First-principles data

When SrRh6Se8 in #148 is calculated with r²SCAN, the Rh 4d electron count per atom (filled states) is 8.1, the rhodium 4d band centre (filled states only, Fermi level at zero) is -2.74 eV, the Se 4p electron count per atom (filled states) is 4.4 and the selenium 4p band centre (filled states only, Fermi level at zero) is -4.16 eV.